{"compound": "CoSb2O6", "space_group": "P-31m", "method": "r2SCAN+U", "remark": "without scattering by spins", "BTE-calculated LTC along the a axis at 300 K using r2SCAN+U [W m-1 K-1]": 13.56, "κ_lat,b (300 K, BTE, r²SCAN+U) [W m-1 K-1]": 13.56, "lattice thermal conductivity along the c axis at 300 K (BTE, r2SCAN+U) [W m-1 K-1]": 9.30, "largest principal value of the r2SCAN+U BTE lattice thermal conductivity tensor at 300 K [W m-1 K-1]": 13.56, "orientation-averaged κph at 300 K with all elements monoisotopic (Boltzmann transport, r2SCAN with a Hubbard U correction) [W m-1 K-1]": 12.20}